Simulation summary

## scheelite-type sodium perrhenate
Slack's formula on r2SCAN's elastic constants results
phonon thermal conductivity at room temperature (Slack model): 1.0 W/(m K)

## PtSiS (P213)
Slack's formula on r2SCAN's elastic constants results
phonon thermal conductivity at room temperature (Slack model): 14.2 W/(m K)

## trigonal Br3Li2Na (P-3m1)
Slack's formula on r2SCAN's elastic constants results
phonon thermal conductivity at room temperature (Slack model): 3.0 W/(m K)